compound, symmetry, method, "absorption cross section per particle volume (C_abs/V) for a small sphere immersed in water, 400 to 700 nm [μm²/μm³]", "absorption cross section per particle volume (C_abs/V) for a small sphere immersed in water, 700 to 1350 nm [μm²/μm³]"
ScCuGa5, "P4/mmm, No. 123", r2SCAN meta-GGA, 11, 3.6
CaPtGa, "Pnma, No. 62", r2SCAN meta-GGA, 22, 7.2
Sc4RhCu2Zn, "R-3m, No. 166", r2SCAN meta-GGA, 23, 8.7
BaPtTe, "P-6m2, No. 187", r²SCAN+rVV10, 11, 2.8